First-principles data

[r²SCAN molecular dynamics] (OH + H)/Si(100)-(2×1) (one pair per dimer, all OH on one side of the row, then OH → F at 3.4 nm⁻²), recoil ejection of F from the surface, 6.816 eV F recoil perpendicular to and away from the surface, outermost site, 1 F–Si surface bond, cell area 1.18 nm², 0 K, one run: E⊥(F) at t = 6.76 fs = 5.23 eV, E⊥(F) at t = 14.86 fs = 3.35 eV, E⊥(F) at t = 23.86 fs = 2.12 eV, E⊥(F) at t = 35.86 fs = 1.35 eV, E⊥(F) at t = 50.86 fs = 0.93 eV, E⊥(F) at t = 67.36 fs = 0.73 eV